monoclinic Zr4HfTaMo2C8 in C2/m, No. 12, (001)-plane biaxial strain: +2% / DFT-PBEsol / cell volume per atom: 12.0 Å^3/atom
tetragonal Tl2ZnF4 in I4/mmm, No. 139 / DFT-PBEsol / strong-absorption onset (α = 10 μm⁻¹): 3.747 eV / optical reflectivity at a wavelength of 589 nm: 12.27 % / refractive index n (λ = 589 nm): 2.078 / imaginary part of the refractive index at 589 nm: 0.000 / refractive index n (λ = 193 nm): 1.962 / imaginary part of the refractive index at 193 nm: 1.121